First-principles data

Calculations on Y$_4$Ba$_4$K$_8$Se$_{11}$SI$_3$Br [P2$_1$/m] (gap: HSE06, wavelength: 193, period: 100, width: 30, height: 150) with Meep, on r2SCAN with the gap of HSE06 yield a pass-axis transmittance of the wire grid at 193 nm of 28 %.